First-principles data

Within r²SCAN, interstitial O next to a vacancy of Si in CaSi2 (space group R-3m) (vacancy on the 6c Si site whose nearest neighbor is Si at 2.38 Å) (remark: not checked against measurements) is found to have a ΔEf relative to the most stable O site (Ca-rich limit set by E_f = 0 for a native defect) of 0.13 eV, a ΔEf relative to the most stable O site (Si-rich limit set by E_f = 0 for a native defect) of 1.53 eV and a formation energy relative to the most stable O site, at the midpoint of the chemical potential range of 0.83 eV.